First-principles data

lanthanum zinc oxide La<sub>2</sub>ZnO<sub>4</sub> (space group I4/mmm), (001) face; r²SCAN; specific surface energy: 0.94 J/m2